[r2SCAN] cesium niobium fluoride Cs₂NbF₆ (space group P-3m1): computed band gap E_g = 0.88 eV
[PBEsol] Hf-Ir compound HfIr₂ (space group I4₁/amd): E_f = -0.84 eV/atom
[r2SCAN] iron gold nitride Fe₃AuN (space group Pm-3m): cell volume per atom = 11.7 Å^3/atom
[r2SCAN+rVV10] MgZn2Se3 (space group Imm2): net magnetic moment μ = 0.00 μB/atom
[DD-RSH-CAM with spin-orbit coupling] magnesium cadmium telluride Mg₂CdTe₃ (space group Cc): computed band gap E_g = 3.01 eV
[r2SCAN+rVV10] barium sulfide BaS₂ (space group C2/c): calculated density = 3.82 g/cm3, formation energy ΔE_cp relative to the most competing phases = 6 meV per atom, cohesive energy (E_coh) = 4.48 eV/atom; vs expt.: density 3.84 g/cm³ (YbS2 type, single crystal, X-ray density, X-ray diffraction)
[r2SCAN] Sc3Cu4Si4 (space group Immm), (121) surface: specific surface energy = 1.53 J m⁻²
[HSE06] BiScO4 (space group C2/c): E_f = -1.91 eV/atom
[HSE06] SiSeS (space group P2₁/c): computed E_g^dir = 3.77 eV
[r2SCAN] Nd-Ru-Pd compound Nd₂Ru₃Pd (space group R-3m), (01-15) face: work function = 3.54 eV
[evGW0 from r2SCAN] SrSc2S4 (space group Pnma): minimum vertical QP gap in eigenvalue-only self-consistent GW with fixed W (evGW0) = 3.17 eV
[r2SCAN+U] SrNi₂(AsO₄)₂(101) surface (space group I4₁cd): specific surface energy = 0.94 J m⁻²